- C2In2Mn3Re3 [P4mm], +1% biaxial strain in the (110) plane, other dimensions held: PBEsol (remark: not the ground state) density of states within about 0.2 eV of the Fermi level 0.920 states/eV per atom, spin polarisation near the Fermi level -6.53 %, largest spin moment on one atom 2.208 μB, mean in-plane stress, positive in tension 3.523 GPa
- CMoNTa [P3m1], +1.2% shear strain between [0001] and [1-100]: revTPSS density of states within about 0.2 eV of the Fermi level 0.263 states/eV per atom, mean Fermi velocity 3.616 10⁵ m/s
- Au2O2Se [I4/mmm]: PBE+D3 (remark: doubtful) density of states within about 0.2 eV of the Fermi level 0.886 states/eV per atom
- MgSiP2 (magnesium silicon phosphide) [P3m1], on the lattice of MgSiAs2: LDA density of states within about 0.2 eV of the Fermi level 0.157 states/eV per atom, mean Fermi velocity 1.992 10⁵ m/s
- InNi6Sn [P4/mmm]: PBE (remark: doubtful) density of states within about 0.2 eV of the Fermi level 0.917 states/eV per atom
- NiPd2PtSi4 [P4mm], -1.2% biaxial strain in the (001) plane: PBEsol (remark: doubtful: the k-mesh, or the interpolation on it, may be too coarse) density of states within about 0.2 eV of the Fermi level 0.267 states/eV per atom
- Ag5In4Sn [Cm], -2% biaxial strain in the (010) plane: r2SCAN+D3(BJ) density of states within about 0.2 eV of the Fermi level 0.327 states/eV per atom
- TiN (titanium nitride), +2.25% biaxial strain in the (001) plane, other dimensions held: optB88-vdW density of states within about 0.2 eV of the Fermi level 0.466 states/eV per atom, mean Fermi velocity 6.460 10⁵ m/s, energy relative to the unstrained cell 19.77 meV/atom, mean in-plane stress, positive in tension 13.87 GPa
- CN3Nb2Zr2 [I4/mmm], at 10 GPa: r2SCAN density of states within about 0.2 eV of the Fermi level 0.350 states/eV per atom
- ordered Ta0.5Nb0.5B [Amm2], +2.25% shear strain between [001] and [100]: SCAN density of states within about 0.2 eV of the Fermi level 0.207 states/eV per atom, mean Fermi velocity 6.308 10⁵ m/s
- Ni2Cu3 [I4/mmm]: r2SCAN (remark: doubtful) density of states within about 0.2 eV of the Fermi level 0.711 states/eV per atom
- CoPtSi2 [Pmc2_1], +1.5% biaxial strain in the (001) plane: PBEsol density of states within about 0.2 eV of the Fermi level 0.193 states/eV per atom, energy relative to the unstrained cell 5.500 meV/atom, mean in-plane stress, positive in tension 4.714 GPa